Relaxed structures from a DFT study of Al substituting for Ti at the Σ3 (112)[1-10] symmetric tilt grain boundary in rock-salt TiN

They can include metastable forms and reference structures, such as a clean host or a free molecule. Learned potentials proposed many of the starting structures, and made any amorphous part.

A periodic cell (1 Al, 120 N and 119 Ti atoms), relaxed in r2SCAN with the first 40 atoms held:
240
Lattice="5.9852 7.3304 0 -5.9852 7.3304 0 0 0 26.7566" pbc="T T T"
Ti -2.244 3.867 0
Ti 0.748 3.867 0
N -5.237 7.582 0
N -2.244 7.582 0
N 0.748 7.582 0
N 3.741 7.582 0
Ti -2.244 11.197 0
Ti 0.748 11.197 0
N -3.741 4.885 1.202
N -0.748 4.885 1.202
N 2.244 4.885 1.202
N -0.748 12.215 1.202
Ti -0.748 1.259 1.251
Ti -3.741 8.589 1.251
Ti -0.748 8.589 1.251
Ti 2.244 8.589 1.251
Ti -2.244 6.134 1.818
Ti 0.748 6.134 1.818
Ti 3.741 6.134 1.818
Ti 0.748 13.464 1.818
N 0.748 2.503 1.904
N -2.244 9.833 1.904
N 0.748 9.833 1.904
N 3.741 9.833 1.904
N 0.748 2.503 24.853
Ti -2.244 6.134 24.939
Ti 0.748 6.134 24.939
Ti 3.741 6.134 24.939
N -2.244 9.833 24.853
N 0.748 9.833 24.853
N 3.741 9.833 24.853
Ti 0.748 13.464 24.939
Ti -0.748 1.259 25.505
Ti -3.741 8.589 25.505
Ti -0.748 8.589 25.505
Ti 2.244 8.589 25.505
N -3.741 4.885 25.555
N -0.748 4.885 25.555
N 2.244 4.885 25.555
N -0.748 12.215 25.555
Ti -0.747 3.674 2.781
Ti 2.245 3.674 2.782
N -3.742 7.317 2.796
N -0.748 7.316 2.795
N 2.245 7.317 2.796
N 5.237 7.318 2.795
Ti -0.747 11.004 2.782
Ti 2.246 11.004 2.783
N -2.245 4.91 3.646
N 0.748 4.91 3.646
N 3.741 4.911 3.644
N 0.748 12.241 3.645
Ti 0.748 1.229 3.692
Ti -2.244 8.556 3.692
Ti 0.748 8.556 3.692
Ti 3.741 8.559 3.693
N -0.749 2.452 4.542
Ti -3.741 6.128 4.487
Ti -0.749 6.128 4.487
Ti 2.244 6.128 4.487
N -3.741 9.782 4.543
N -0.749 9.782 4.542
N 2.244 9.782 4.542
Ti -0.748 13.461 4.485
Ti -2.241 3.665 5.409
Ti 0.746 3.665 5.409
N -5.236 7.33 5.395
N -2.244 7.329 5.396
N 0.748 7.329 5.396
N 3.74 7.33 5.395
Ti -2.245 10.998 5.406
Ti 0.75 10.998 5.406
N -3.741 4.896 6.232
N -0.749 4.894 6.237
N 2.244 4.896 6.232
N -0.749 12.226 6.231
Ti -0.747 1.232 6.257
Ti -3.739 8.566 6.251
Ti -0.747 8.564 6.252
Ti 2.245 8.566 6.251
N 0.747 2.436 7.131
Ti -2.247 6.092 7.108
Ti 0.747 6.092 7.108
Ti 3.74 6.097 7.109
N -2.248 9.763 7.127
N 0.75 9.763 7.127
N 3.74 9.766 7.131
Ti 0.745 13.427 7.109
Ti -0.75 10.985 7.948
Ti -0.75 3.663 7.963
Ti 2.244 3.667 7.956
N -3.743 7.33 7.966
N -0.749 7.327 7.966
N 2.245 7.33 7.966
N 5.236 7.34 7.957
Ti 2.241 10.997 7.955
N -2.247 4.875 8.825
N 0.749 4.875 8.824
N 3.74 4.883 8.815
N 0.748 12.213 8.815
Ti 0.753 1.208 8.878
Ti -2.253 8.527 8.873
Ti 0.755 8.527 8.872
Ti 3.735 8.539 8.878
Ti -0.75 13.452 9.646
N -0.749 2.422 9.728
Ti -3.736 6.108 9.68
Ti -0.749 6.097 9.673
Ti 2.237 6.108 9.679
N -3.742 9.748 9.723
N -0.749 9.747 9.698
N 2.244 9.748 9.723
Ti -2.254 3.654 10.595
Ti 0.753 3.654 10.594
N -5.237 7.341 10.576
N -2.254 7.335 10.567
N 0.756 7.336 10.567
N 3.739 7.341 10.576
Ti -2.244 10.993 10.558
Ti 0.743 10.994 10.558
N -0.749 12.187 11.366
Ti -0.749 1.212 11.532
N -3.75 4.827 11.472
N -0.749 4.825 11.469
N 2.252 4.827 11.472
Ti -0.749 8.511 11.456
Ti -3.743 8.518 11.572
Ti 2.244 8.518 11.571
Ti -2.243 6.074 12.127
Ti 0.746 6.074 12.127
Ti 3.765 6.059 12.116
Ti 0.722 13.389 12.116
N 0.754 2.446 12.177
N -2.216 9.779 12.158
N 0.719 9.778 12.158
N 3.734 9.776 12.177
Ti -0.748 3.454 13.378
Ti 2.269 3.47 13.379
N -0.749 7.046 13.379
N 5.236 7.029 13.379
N -3.741 7.093 13.379
N 2.243 7.092 13.379
Al -0.748 10.478 13.378
Ti 2.219 10.8 13.379
N 0.754 2.446 14.58
Ti -2.242 6.074 14.63
Ti 0.746 6.074 14.629
Ti 3.767 6.058 14.64
N -2.216 9.778 14.598
N 0.72 9.778 14.599
N 3.735 9.776 14.58
Ti 0.723 13.389 14.641
Ti -0.749 1.213 15.223
Ti -3.743 8.517 15.183
Ti 2.244 8.517 15.183
N -3.75 4.827 15.284
N -0.749 4.825 15.288
N 2.252 4.827 15.284
Ti -0.749 8.511 15.298
N -0.748 12.186 15.39
Ti -2.254 3.654 16.161
Ti 0.753 3.654 16.161
N -5.237 7.341 16.18
N -2.254 7.336 16.189
N 0.756 7.336 16.189
N 3.739 7.341 16.18
Ti -2.244 10.993 16.198
Ti 0.743 10.994 16.199
N -0.749 2.423 17.029
N -3.742 9.749 17.034
N 2.244 9.749 17.034
Ti -3.736 6.108 17.077
Ti -0.749 6.097 17.083
Ti 2.237 6.108 17.077
N -0.749 9.747 17.058
Ti -0.75 13.452 17.11
Ti 0.752 1.208 17.878
N -2.247 4.876 17.932
N 0.75 4.876 17.932
N 3.74 4.884 17.942
Ti -2.253 8.528 17.884
Ti 0.755 8.527 17.884
Ti 3.735 8.539 17.879
N 0.748 12.214 17.942
Ti -0.75 3.663 18.793
Ti 2.244 3.667 18.801
N -3.743 7.33 18.79
N -0.749 7.327 18.79
N 2.245 7.33 18.79
N 5.237 7.341 18.799
Ti -0.75 10.986 18.808
Ti 2.241 10.997 18.801
N 0.747 2.436 19.626
Ti -2.247 6.093 19.648
Ti 0.748 6.092 19.649
Ti 3.74 6.097 19.647
N -2.247 9.763 19.629
N 0.75 9.763 19.63
N 3.741 9.767 19.626
Ti 0.746 13.427 19.646
Ti -0.747 1.233 20.5
N -3.741 4.896 20.524
N -0.748 4.895 20.519
N 2.244 4.896 20.524
Ti -3.739 8.566 20.506
Ti -0.747 8.565 20.505
Ti 2.245 8.567 20.505
N -0.748 12.227 20.525
Ti -2.241 3.665 21.348
Ti 0.746 3.666 21.348
N -5.236 7.331 21.362
N -2.244 7.329 21.36
N 0.748 7.329 21.36
N 3.74 7.33 21.362
Ti -2.245 10.999 21.35
Ti 0.751 10.998 21.351
N -0.748 2.452 22.214
N -3.741 9.783 22.214
N -0.748 9.783 22.214
N 2.244 9.783 22.214
Ti -3.74 6.129 22.269
Ti -0.748 6.128 22.27
Ti 2.244 6.128 22.27
Ti -0.748 13.461 22.271
Ti 0.749 1.229 23.064
N -2.245 4.91 23.111
N 0.748 4.91 23.111
N 3.741 4.911 23.113
Ti -2.244 8.556 23.065
Ti 0.749 8.557 23.065
Ti 3.742 8.56 23.064
N 0.748 12.241 23.112
Ti -0.746 3.675 23.976
Ti 2.246 3.673 23.975
N -3.741 7.317 23.961
N -0.748 7.316 23.961
N 2.246 7.317 23.961
N 5.237 7.318 23.962
Ti -0.747 11.004 23.975
Ti 2.246 11.004 23.975

A periodic cell (120 N and 120 Ti atoms), relaxed in r2SCAN with the first 40 atoms held:
240
Lattice="5.9852 7.3304 0 -5.9852 7.3304 0 0 0 26.7566" pbc="T T T"
Ti -2.244 3.867 0
Ti 0.748 3.867 0
N -5.237 7.582 0
N -2.244 7.582 0
N 0.748 7.582 0
N 3.741 7.582 0
Ti -2.244 11.197 0
Ti 0.748 11.197 0
N -3.741 4.885 1.202
N -0.748 4.885 1.202
N 2.244 4.885 1.202
N -0.748 12.215 1.202
Ti -0.748 1.259 1.251
Ti -3.741 8.589 1.251
Ti -0.748 8.589 1.251
Ti 2.244 8.589 1.251
Ti -2.244 6.134 1.818
Ti 0.748 6.134 1.818
Ti 3.741 6.134 1.818
Ti 0.748 13.464 1.818
N 0.748 2.503 1.904
N -2.244 9.833 1.904
N 0.748 9.833 1.904
N 3.741 9.833 1.904
N 0.748 2.503 24.853
Ti -2.244 6.134 24.939
Ti 0.748 6.134 24.939
Ti 3.741 6.134 24.939
N -2.244 9.833 24.853
N 0.748 9.833 24.853
N 3.741 9.833 24.853
Ti 0.748 13.464 24.939
Ti -0.748 1.259 25.505
Ti -3.741 8.589 25.505
Ti -0.748 8.589 25.505
Ti 2.244 8.589 25.505
N -3.741 4.885 25.555
N -0.748 4.885 25.555
N 2.244 4.885 25.555
N -0.748 12.215 25.555
Ti -0.747 3.674 2.784
Ti 2.246 3.675 2.784
N -3.741 7.317 2.797
N -0.748 7.317 2.798
N 2.244 7.317 2.797
N 5.237 7.317 2.797
Ti -0.747 11.005 2.784
Ti 2.246 11.004 2.784
N -2.244 4.91 3.648
N 0.748 4.91 3.649
N 3.741 4.91 3.648
N 0.748 12.24 3.649
Ti 0.749 1.228 3.696
Ti -2.244 8.558 3.696
Ti 0.749 8.558 3.696
Ti 3.741 8.558 3.696
N -0.748 2.452 4.547
Ti -3.741 6.129 4.491
Ti -0.748 6.128 4.491
Ti 2.244 6.129 4.491
N -3.741 9.782 4.547
N -0.748 9.782 4.547
N 2.244 9.782 4.547
Ti -0.748 13.459 4.491
Ti -2.244 3.666 5.415
Ti 0.749 3.666 5.414
N -5.237 7.33 5.402
N -2.244 7.33 5.402
N 0.748 7.33 5.402
N 3.741 7.33 5.402
Ti -2.244 10.996 5.414
Ti 0.749 10.996 5.414
N -3.741 4.896 6.239
N -0.748 4.896 6.239
N 2.244 4.896 6.24
N -0.748 12.227 6.24
Ti -0.747 1.235 6.26
Ti -3.74 8.566 6.26
Ti -0.747 8.565 6.26
Ti 2.246 8.565 6.26
N 0.748 2.434 7.138
Ti -2.246 6.096 7.117
Ti 0.746 6.096 7.117
Ti 3.739 6.095 7.117
N -2.245 9.765 7.138
N 0.748 9.765 7.138
N 3.74 9.765 7.138
Ti 0.747 13.426 7.117
Ti -0.749 3.665 7.963
Ti 2.243 3.665 7.963
N -3.741 7.331 7.976
N -0.749 7.331 7.976
N 2.244 7.331 7.976
N 5.236 7.331 7.976
Ti -0.749 10.995 7.963
Ti 2.243 10.995 7.963
N -2.245 4.879 8.83
N 0.748 4.879 8.83
N 3.741 4.879 8.83
N 0.748 12.209 8.83
Ti 0.748 1.202 8.886
Ti -2.245 8.532 8.886
Ti 0.748 8.533 8.886
Ti 3.741 8.533 8.887
N -0.749 2.421 9.729
Ti -3.741 6.104 9.681
Ti -0.749 6.104 9.681
Ti 2.244 6.104 9.681
N -3.741 9.751 9.729
N -0.749 9.751 9.729
N 2.244 9.751 9.729
Ti -0.749 13.434 9.681
Ti -2.246 3.657 10.594
Ti 0.746 3.657 10.593
N -5.237 7.345 10.58
N -2.245 7.345 10.58
N 0.748 7.345 10.58
N 3.741 7.345 10.579
Ti -2.246 10.987 10.593
Ti 0.747 10.987 10.593
N -3.741 4.829 11.473
N -0.749 4.829 11.473
N 2.244 4.829 11.473
N -0.749 12.159 11.473
Ti -0.749 1.198 11.56
Ti -3.741 8.528 11.56
Ti -0.749 8.528 11.56
Ti 2.244 8.528 11.56
Ti -2.245 6.073 12.126
Ti 0.748 6.073 12.126
Ti 3.741 6.073 12.126
Ti 0.748 13.403 12.126
N 0.749 2.447 12.176
N -2.244 9.777 12.176
N 0.748 9.777 12.176
N 3.741 9.777 12.176
Ti -0.748 3.464 13.378
Ti 2.244 3.465 13.377
N -3.741 7.081 13.377
N -0.749 7.081 13.377
N 2.244 7.082 13.378
N 5.237 7.082 13.378
Ti -0.748 10.795 13.377
Ti 2.245 10.795 13.378
N 0.748 2.448 14.579
Ti -2.244 6.075 14.628
Ti 0.748 6.075 14.628
Ti 3.741 6.075 14.628
N -2.244 9.778 14.579
N 0.749 9.778 14.579
N 3.741 9.778 14.579
Ti 0.749 13.405 14.628
Ti -0.749 1.199 15.196
Ti -3.742 8.53 15.195
Ti -0.749 8.53 15.195
Ti 2.244 8.53 15.196
N -3.741 4.831 15.282
N -0.749 4.831 15.282
N 2.244 4.831 15.281
N -0.749 12.161 15.281
Ti -2.246 3.659 16.162
Ti 0.746 3.659 16.162
N -5.238 7.346 16.175
N -2.245 7.346 16.175
N 0.748 7.346 16.175
N 3.74 7.346 16.175
Ti -2.246 10.99 16.161
Ti 0.746 10.99 16.162
N -0.748 2.423 17.026
N -3.741 9.753 17.026
N -0.749 9.753 17.026
N 2.244 9.753 17.026
Ti -3.742 6.105 17.073
Ti -0.749 6.105 17.073
Ti 2.243 6.105 17.073
Ti -0.749 13.435 17.073
Ti 0.748 1.204 17.869
N -2.245 4.881 17.925
N 0.748 4.881 17.925
N 3.741 4.881 17.925
Ti -2.245 8.535 17.869
Ti 0.748 8.534 17.869
Ti 3.74 8.535 17.87
N 0.748 12.211 17.925
Ti -0.75 3.667 18.791
Ti 2.243 3.667 18.791
N -3.741 7.333 18.779
N -0.749 7.333 18.78
N 2.244 7.333 18.78
N 5.237 7.333 18.78
Ti -0.75 10.997 18.791
Ti 2.243 10.997 18.791
N 0.748 2.436 19.618
Ti -2.246 6.097 19.638
Ti 0.746 6.097 19.638
Ti 3.739 6.097 19.638
N -2.245 9.767 19.618
N 0.748 9.767 19.618
N 3.741 9.767 19.618
Ti 0.747 13.428 19.638
Ti -0.747 1.237 20.496
N -3.741 4.898 20.516
N -0.748 4.898 20.516
N 2.244 4.898 20.516
Ti -3.74 8.567 20.496
Ti -0.747 8.567 20.496
Ti 2.246 8.567 20.496
N -0.748 12.228 20.516
Ti -2.243 3.667 21.342
Ti 0.749 3.667 21.342
Ti -2.243 10.998 21.342
Ti 0.749 10.998 21.342
N -5.237 7.331 21.354
N -2.244 7.331 21.354
N 0.748 7.331 21.354
N 3.741 7.331 21.354
N -0.748 2.453 22.209
N -3.741 9.783 22.209
N -0.748 9.783 22.209
N 2.244 9.783 22.209
Ti -3.74 6.13 22.265
Ti -0.748 6.13 22.265
Ti 2.245 6.13 22.265
Ti -0.748 13.46 22.265
Ti 0.749 1.228 23.06
N -2.244 4.911 23.108
N 0.748 4.911 23.108
N 3.741 4.911 23.108
Ti -2.244 8.559 23.06
Ti 0.749 8.559 23.06
Ti 3.741 8.559 23.06
N 0.748 12.241 23.108
Ti -0.747 3.675 23.973
Ti 2.246 3.675 23.973
N -3.741 7.317 23.959
N -0.748 7.317 23.959
N 2.245 7.317 23.959
N 5.237 7.317 23.959
Ti -0.747 11.005 23.973
Ti 2.246 11.005 23.973

A slab (1 Al, 120 N and 119 Ti atoms), relaxed in r2SCAN with the first 40 atoms held:
240
Lattice="5.9852 7.3304 0 -5.9852 7.3304 0 0 0 39.68" pbc="T T F"
N 0.75 2.449 18.361
N -2.242 9.779 18.361
N 0.75 9.779 18.361
N 3.743 9.779 18.361
Ti -2.242 6.079 18.452
Ti 0.75 6.079 18.452
Ti 3.743 6.079 18.452
Ti 0.75 13.409 18.452
Ti -0.746 1.208 19.021
Ti -3.738 8.538 19.021
Ti -0.746 8.538 19.021
Ti 2.247 8.538 19.021
N -3.738 4.833 19.073
N -0.746 4.833 19.073
N 2.247 4.832 19.073
N -0.746 12.163 19.073
Ti -2.242 3.813 20.274
Ti 0.75 3.812 20.274
N -5.235 7.529 20.27
N -2.242 7.529 20.27
N 0.75 7.529 20.27
N 3.743 7.529 20.27
Ti -2.242 11.143 20.274
Ti 0.75 11.143 20.274
Ti -0.746 1.197 21.525
N -3.738 4.823 21.477
N -0.746 4.823 21.477
N 2.247 4.823 21.477
Ti -3.738 8.526 21.525
Ti -0.746 8.527 21.525
Ti 2.247 8.527 21.525
N -0.746 12.153 21.477
Ti -2.242 6.064 22.105
Ti 0.75 6.064 22.105
Ti 3.743 6.064 22.105
Ti 0.75 13.394 22.105
N 0.75 2.441 22.181
N -2.242 9.771 22.181
N 0.75 9.771 22.181
N 3.743 9.771 22.181
N -2.243 4.72 6.507
N 3.742 4.741 6.51
N 0.735 4.754 6.521
N 0.764 12.084 6.521
Ti -0.788 3.742 7.167
Ti 2.233 3.742 7.16
Ti -0.734 11.072 7.16
Ti 2.287 11.073 7.167
Al -2.244 6.088 7.873
N 0.756 2.356 7.976
Ti 0.715 5.971 7.992
Ti 3.742 5.973 7.989
N -2.243 9.7 7.981
N 0.743 9.687 7.976
N 3.742 9.682 7.962
Ti 0.784 13.301 7.993
Ti -0.737 1.249 8.805
N -3.721 4.87 8.834
N -0.765 4.869 8.834
N 2.243 4.854 8.834
Ti -3.718 8.536 8.787
Ti -0.769 8.536 8.788
Ti 2.235 8.579 8.805
N -0.744 12.185 8.834
N -5.229 7.295 9.667
N -2.243 7.271 9.686
N 0.743 7.295 9.667
N 3.742 7.295 9.672
Ti -2.244 10.956 9.746
Ti -2.243 3.618 9.77
Ti 0.78 3.606 9.757
Ti 0.718 10.937 9.757
N -0.745 2.37 10.536
Ti 2.234 6.081 10.55
N -3.734 9.695 10.541
N -0.752 9.694 10.541
N 2.244 9.7 10.536
Ti -0.737 13.411 10.55
Ti -3.726 6.083 10.562
Ti -0.762 6.083 10.561
Ti 0.743 1.16 11.383
N -2.243 4.849 11.442
N 0.749 4.849 11.432
N 3.743 4.848 11.433
Ti -2.244 8.518 11.408
Ti 0.756 8.49 11.383
Ti 3.743 8.486 11.391
N 0.751 12.179 11.432
Ti -0.746 3.614 12.286
Ti 2.243 3.611 12.299
N -3.737 7.285 12.286
N -0.749 7.285 12.286
N 2.245 7.28 12.284
N 5.239 7.28 12.284
Ti -0.744 10.941 12.3
Ti 2.245 10.946 12.287
N 0.749 2.391 13.142
N -2.243 9.725 13.15
N 0.751 9.721 13.142
N 3.742 9.721 13.141
Ti 0.749 13.376 13.15
Ti -2.243 6.041 13.156
Ti 0.75 6.045 13.15
Ti 3.741 6.049 13.15
Ti -0.743 1.184 14.019
N -3.741 4.844 14.023
N -0.745 4.844 14.023
N 2.247 4.847 14.024
Ti -3.737 8.508 14.016
Ti -0.747 8.508 14.016
Ti 2.244 8.515 14.019
N -0.747 12.177 14.024
Ti -2.242 3.618 14.861
Ti 0.75 3.623 14.864
N -5.235 7.277 14.866
N -2.242 7.276 14.866
N 0.751 7.277 14.865
N 3.743 7.279 14.865
Ti -2.242 10.947 14.855
Ti 0.752 10.952 14.865
N -0.747 2.403 15.724
N -3.74 9.733 15.723
N -0.745 9.733 15.723
N 2.247 9.734 15.724
Ti -3.738 6.085 15.78
Ti -0.746 6.086 15.781
Ti 2.248 6.082 15.779
Ti -0.746 13.412 15.779
Ti 0.749 1.176 16.57
N -2.242 4.861 16.62
N 0.75 4.86 16.622
N 3.743 4.858 16.619
Ti -2.241 8.508 16.571
Ti 0.754 8.507 16.57
Ti 3.743 8.505 16.568
N 0.751 12.191 16.622
Ti -0.746 3.624 17.487
Ti 2.247 3.624 17.49
N -3.739 7.269 17.476
N -0.746 7.269 17.476
N 2.247 7.267 17.475
N 5.239 7.268 17.475
Ti -0.745 10.954 17.489
Ti 2.247 10.954 17.487
Ti -0.746 3.609 23.061
Ti 2.247 3.609 23.06
N -3.739 7.26 23.072
N -0.746 7.26 23.071
N 2.246 7.26 23.071
N 5.239 7.261 23.071
Ti -0.746 10.94 23.061
Ti 2.247 10.94 23.061
N -2.243 4.852 23.927
N 0.75 4.851 23.927
N 3.743 4.852 23.927
N 0.75 12.182 23.927
Ti 0.75 1.171 23.974
Ti -2.242 8.501 23.974
Ti 0.75 8.501 23.974
Ti 3.743 8.501 23.974
N -0.747 2.394 24.826
Ti -3.739 6.079 24.763
Ti -0.746 6.079 24.763
Ti 2.247 6.079 24.763
N -3.739 9.724 24.826
N -0.747 9.724 24.826
N 2.246 9.724 24.826
Ti -0.746 13.409 24.763
Ti -2.243 3.62 25.684
Ti 0.749 3.62 25.684
N -5.236 7.268 25.681
N -2.243 7.268 25.681
N 0.749 7.268 25.681
N 3.742 7.268 25.681
Ti -2.243 10.95 25.684
Ti 0.749 10.95 25.684
Ti -0.748 1.164 26.534
N -3.74 4.836 26.525
N -0.748 4.836 26.525
N 2.245 4.836 26.525
Ti -3.741 8.494 26.534
Ti -0.748 8.494 26.534
Ti 2.245 8.494 26.534
N -0.748 12.167 26.525
N 0.748 2.392 27.403
Ti -2.244 6.039 27.388
Ti 0.748 6.039 27.387
Ti 3.741 6.039 27.388
N -2.244 9.723 27.403
N 0.748 9.723 27.403
N 3.741 9.723 27.403
Ti 0.748 13.369 27.387
N -3.741 7.287 28.249
N -0.748 7.287 28.249
N 2.244 7.287 28.249
N 5.237 7.287 28.249
Ti -0.748 3.595 28.288
Ti 2.244 3.595 28.288
Ti -0.748 10.926 28.288
Ti 2.244 10.926 28.288
Ti 0.747 1.193 29.135
N -2.245 4.808 29.137
N 0.748 4.808 29.137
N 3.741 4.808 29.137
Ti -2.246 8.523 29.135
Ti 0.747 8.524 29.135
Ti 3.739 8.524 29.135
N 0.748 12.139 29.137
Ti -3.741 6.06 29.932
Ti -0.749 6.06 29.932
Ti 2.244 6.06 29.932
Ti -0.749 13.391 29.932
N -0.749 2.403 30.019
N -3.741 9.734 30.019
N -0.749 9.734 30.019
N 2.244 9.734 30.019
N -5.238 7.291 30.848
N -2.245 7.291 30.848
N 0.747 7.291 30.848
N 3.74 7.291 30.848
Ti -2.245 3.678 30.866
Ti 0.748 3.678 30.866
Ti -2.245 11.008 30.866
Ti 0.748 11.008 30.866
Ti -0.749 1.084 31.709
N -3.741 4.788 31.724
N -0.749 4.788 31.724
N 2.244 4.788 31.724
Ti -3.742 8.414 31.709
Ti -0.749 8.414 31.709
Ti 2.243 8.414 31.709
N -0.749 12.118 31.724
Ti -2.246 6.162 32.514
Ti 0.747 6.162 32.514
Ti 3.739 6.162 32.514
Ti 0.747 13.492 32.514
N -3.742 7.177 33.175
N -0.749 7.177 33.175
N 2.243 7.177 33.175
N 5.236 7.177 33.175

A slab (1 Al, 120 N and 119 Ti atoms), relaxed in r2SCAN with the first 40 atoms held:
240
Lattice="5.9852 7.3304 0 -5.9852 7.3304 0 0 0 39.68" pbc="T T F"
N 0.75 2.449 18.361
N -2.242 9.779 18.361
N 0.75 9.779 18.361
N 3.743 9.779 18.361
Ti -2.242 6.079 18.452
Ti 0.75 6.079 18.452
Ti 3.743 6.079 18.452
Ti 0.75 13.409 18.452
Ti -0.746 1.208 19.021
Ti -3.738 8.538 19.021
Ti -0.746 8.538 19.021
Ti 2.247 8.538 19.021
N -3.738 4.833 19.073
N -0.746 4.833 19.073
N 2.247 4.832 19.073
N -0.746 12.163 19.073
Ti -2.242 3.813 20.274
Ti 0.75 3.812 20.274
N -5.235 7.529 20.27
N -2.242 7.529 20.27
N 0.75 7.529 20.27
N 3.743 7.529 20.27
Ti -2.242 11.143 20.274
Ti 0.75 11.143 20.274
Ti -0.746 1.197 21.525
N -3.738 4.823 21.477
N -0.746 4.823 21.477
N 2.247 4.823 21.477
Ti -3.738 8.526 21.525
Ti -0.746 8.527 21.525
Ti 2.247 8.527 21.525
N -0.746 12.153 21.477
Ti -2.242 6.064 22.105
Ti 0.75 6.064 22.105
Ti 3.743 6.064 22.105
Ti 0.75 13.394 22.105
N 0.75 2.441 22.181
N -2.242 9.771 22.181
N 0.75 9.771 22.181
N 3.743 9.771 22.181
N -2.244 4.749 6.505
N 0.749 4.749 6.505
N 3.741 4.749 6.505
N 0.749 12.08 6.505
Ti -0.748 3.74 7.164
Ti 2.245 3.74 7.164
Ti -0.748 11.07 7.164
Ti 2.245 11.07 7.164
N 0.749 2.36 7.962
Ti -2.244 5.985 7.979
Ti 0.749 5.985 7.979
Ti 3.741 5.986 7.979
N -2.244 9.691 7.962
N 0.749 9.691 7.962
N 3.742 9.691 7.962
Ti 0.749 13.316 7.979
Ti -0.748 1.244 8.804
N -3.74 4.859 8.835
N -0.748 4.859 8.835
N 2.245 4.859 8.835
Ti -3.741 8.574 8.804
Ti -0.748 8.574 8.804
Ti 2.245 8.574 8.804
N -0.748 12.189 8.835
N -5.236 7.305 9.666
N -2.244 7.305 9.666
N 0.749 7.305 9.666
N 3.742 7.305 9.666
Ti -2.244 3.632 9.751
Ti 0.749 3.632 9.751
Ti -2.244 10.963 9.751
Ti 0.749 10.963 9.751
N -0.747 2.374 10.54
Ti -3.741 6.089 10.546
Ti -0.748 6.089 10.546
Ti 2.244 6.089 10.546
N -3.74 9.704 10.54
N -0.747 9.704 10.54
N 2.245 9.704 10.54
Ti -0.748 13.42 10.546
Ti 0.749 1.162 11.395
N -2.243 4.854 11.434
N 0.749 4.854 11.434
N 3.742 4.854 11.434
Ti -2.244 8.492 11.395
Ti 0.749 8.492 11.395
Ti 3.742 8.492 11.395
N 0.749 12.185 11.434
Ti -0.748 3.615 12.297
Ti 2.245 3.615 12.298
N -3.74 7.286 12.283
N -0.747 7.286 12.283
N 2.245 7.286 12.283
N 5.238 7.286 12.283
Ti -0.748 10.945 12.298
Ti 2.245 10.945 12.297
N 0.749 2.395 13.141
Ti -2.244 6.052 13.15
Ti 0.749 6.052 13.15
Ti 3.741 6.052 13.15
N -2.243 9.725 13.141
N 0.749 9.725 13.141
N 3.742 9.725 13.141
Ti 0.749 13.382 13.15
Ti -0.746 1.19 14.017
N -3.74 4.849 14.022
N -0.747 4.849 14.022
N 2.246 4.849 14.022
Ti -3.738 8.52 14.017
Ti -0.746 8.52 14.017
Ti 2.247 8.52 14.017
N -0.747 12.179 14.022
Ti -2.242 3.622 14.861
Ti 0.75 3.622 14.861
N -5.235 7.28 14.865
N -2.242 7.28 14.865
N 0.75 7.28 14.865
N 3.743 7.28 14.865
Ti -2.242 10.952 14.86
Ti 0.75 10.952 14.861
N -0.746 2.405 15.724
N -3.739 9.735 15.724
N -0.746 9.735 15.724
N 2.246 9.736 15.724
Ti -3.739 6.083 15.78
Ti -0.746 6.083 15.78
Ti 2.247 6.082 15.78
Ti -0.746 13.413 15.78
Ti 0.751 1.177 16.569
N -2.242 4.862 16.621
N 0.75 4.862 16.621
N 3.743 4.862 16.621
Ti -2.242 8.507 16.569
Ti 0.751 8.507 16.569
Ti 3.743 8.507 16.569
N 0.75 12.192 16.621
Ti -0.746 3.625 17.487
Ti 2.247 3.626 17.488
N -3.739 7.269 17.475
N -0.746 7.269 17.475
N 2.246 7.269 17.475
N 5.239 7.269 17.475
Ti -0.746 10.956 17.487
Ti 2.247 10.956 17.488
Ti -0.747 3.61 23.058
Ti 2.246 3.609 23.061
N -3.739 7.261 23.072
N -0.746 7.261 23.072
N 2.246 7.261 23.071
N 5.239 7.261 23.071
Ti -0.745 10.94 23.061
Ti 2.248 10.94 23.059
N -2.242 4.852 23.928
N 0.75 4.851 23.928
N 3.743 4.851 23.927
N 0.75 12.182 23.928
Ti 0.75 1.173 23.973
Ti -2.242 8.502 23.975
Ti 0.751 8.503 23.974
Ti 3.743 8.505 23.97
N -0.746 2.395 24.827
Ti -3.739 6.08 24.763
Ti -0.744 6.08 24.764
Ti 2.249 6.082 24.762
N -3.738 9.724 24.827
N -0.747 9.724 24.827
N 2.246 9.725 24.827
Ti -0.746 13.413 24.762
Ti -2.243 3.618 25.691
Ti 0.751 3.619 25.684
N -5.234 7.269 25.681
N -2.243 7.268 25.683
N 0.749 7.269 25.681
N 3.743 7.27 25.678
Ti 0.749 10.949 25.685
Ti -2.242 10.952 25.684
Ti -0.747 1.158 26.535
N -3.738 4.838 26.523
N -0.749 4.838 26.523
N 2.244 4.837 26.523
Ti -3.74 8.495 26.537
Ti -0.747 8.495 26.537
Ti 2.245 8.488 26.536
N -0.745 12.167 26.524
N 0.747 2.394 27.404
Ti -2.243 6.042 27.391
Ti 0.744 6.037 27.385
Ti 3.742 6.041 27.39
N -2.243 9.721 27.404
N 0.752 9.724 27.404
N 3.742 9.732 27.396
Ti 0.755 13.367 27.385
N 2.249 7.293 28.248
N 5.235 7.293 28.248
Ti -0.743 3.606 28.289
Ti 2.246 3.594 28.291
N -3.742 7.287 28.253
N -0.744 7.287 28.253
Ti -0.747 10.924 28.291
Ti 2.242 10.937 28.289
Ti 0.742 1.198 29.138
N -2.243 4.807 29.142
N 0.751 4.807 29.144
N 3.742 4.808 29.127
Ti -2.244 8.517 29.139
Ti 0.754 8.528 29.138
Ti 3.74 8.549 29.131
N 0.747 12.138 29.144
Ti -3.739 6.056 29.937
Ti -0.748 6.056 29.936
Ti 2.239 6.064 29.916
Ti -0.742 13.394 29.916
N -0.743 2.406 30.026
N -3.742 9.732 30.024
N -0.745 9.732 30.024
N 2.241 9.737 30.027
N 3.742 7.278 30.8
Ti -2.243 11.015 30.846
Ti -2.243 3.665 30.868
Ti 0.742 3.676 30.877
N -5.241 7.284 30.862
N -2.244 7.289 30.852
N 0.754 7.284 30.862
Ti 0.757 11.006 30.877
Ti -0.774 1.047 31.743
N -3.747 4.783 31.73
N -0.739 4.783 31.73
N 2.291 4.824 31.701
Ti -3.749 8.402 31.705
Ti -0.739 8.402 31.705
Ti 2.271 8.377 31.743
N -0.793 12.154 31.701
Al 3.742 6.101 32.458
Ti -2.244 6.154 32.51
Ti 0.774 6.173 32.556
Ti 0.723 13.503 32.556
N 2.288 7.138 33.152
N 5.195 7.139 33.152
N -3.747 7.171 33.178
N -0.74 7.171 33.178
